{"compound": "Si(100)-(2×1), with one F on each dimer atom", "system": "one impact of a neutral 50 eV Ar atom, incident at 75° from the normal, on a line that passes 0.63 Å from F 1.5 Å above the top and 1.83 Å from F 1.5 Å above the top, slab at 0 K, depths below the host's highest atom, negative above it", "method": "r²SCAN molecular dynamics", "remark": "one trajectory, not a mean", "projectile's kinetic energy 0.8 fs into the simulation [eV]": 50.01, "projectile's kinetic energy 5 fs into the simulation [eV]": 50.00, "projectile's kinetic energy 9.2 fs into the simulation [eV]": 50.00, "projectile's kinetic energy 13.4 fs into the simulation [eV]": 50.02, "projectile's kinetic energy 17.6 fs into the simulation [eV]": 50.06, "projectile's kinetic energy 21.7 fs into the simulation [eV]": 50.08}